First-principles data

compound & symmetry & theory & result \\
\hline
Mg2Si5N8 & No. 9 & DFT-r2SCAN & silicon 3p occupation number per atom 1.1; VBM-referenced center of mass of the occupied Si 3p partial DOS -4.93 eV; nitrogen 2p occupation number per atom 4.7; VBM-referenced center of mass of the occupied N 2p partial DOS -3.36 eV \\
Cr3Ga & No. 225 & DFT-r2SCAN & chromium 3d occupation number per atom 5.0; band center ε_3d − E_F of occupied Cr states -2.34 eV; gallium 4s occupation number per atom 1.2; band center ε_4s − E_F of occupied Ga states -7.44 eV; gallium 4p occupation number per atom 2.6; band center ε_4p − E_F of occupied Ga states -3.45 eV \\